Computed values

According to hybrid DFT (HSE06), the Va_Ga–Fe_Ga complex in wurtzite gallium nitride (charge -3, spin 5/2, about C1 symmetry, nucleus: Ga with 4 N at 1.92 to 1.96 Å, 3.2 Å from the atom with the most spin, the higher in isotropic coupling's size of 2 such) (remark: the isotropic part lacks core polarization) has a principal ⁶⁹Ga hyperfine value (smallest in size) of 6.36 MHz, a principal ⁶⁹Ga hyperfine value (middle in size) of 7.21 MHz and a principal ⁶⁹Ga hyperfine value (largest in size) of 9.07 MHz.